{"formula": "Zr2CoNi", "sg": "P21/m", "case": "+0.5% biaxial strain in the (001) plane", "xc": "SCAN+rVV10", "computed Eg [eV]": 0.0}
{"formula": "Al2 Br6 Pb1", "sg": "R3", "case": "in the Ga2PbBr6 lattice", "xc": "HSEsol", "computed Eg [eV]": 3.2}
{"formula": "CoPdPt2Ni4Ge2Si2", "sg": "I4mm", "xc": "HSEsol", "computed Eg [eV]": 0.0}
{"formula": "Mg2 Ni2 Y1", "sg": "I4/mmm", "xc": "HISS", "computed Eg [eV]": 0.0}
{"formula": "δ-WN", "sg": "P-6m2", "xc": "HSE12s", "computed Eg [eV]": 0.0}
{"formula": "tantalum digermanide", "sg": "Fddd", "xc": "AM05", "computed Eg [eV]": 0.0, "lab value": "TaGe2 (phase not stated): band gap 0 eV (metallic, no gap)"}
{"formula": "Ge2 Si2 V1 W1", "sg": "C2/m", "xc": "HISS", "computed Eg [eV]": 0.0}
{"formula": "strontium carbonate", "sg": "Imm2", "xc": "HSE06", "remark": "doubtful: two programs disagree under PBEsol", "computed Eg [eV]": 6.3}
{"formula": "YZrZn4", "sg": "F-43m", "xc": "HSE06", "computed Eg [eV]": 0.0}
{"formula": "Br1 H1 O1 Sr1", "sg": "P63mc", "xc": "DD-r²SCANH", "computed Eg [eV]": 7.5}
{"formula": "Ga4As3Sb", "sg": "P3m1", "xc": "SG4", "computed Eg [eV]": 0.0, "lab value": "GaAs0.75Sb0.25 (alloy, F-43m): band gap 1.08 eV (film, 300 K, photoemission)"}
{"formula": "B2 Mg1 Rh2", "sg": "I4/mmm", "case": "in the MgCo2B2 lattice", "xc": "HSE06", "computed Eg [eV]": 0.0}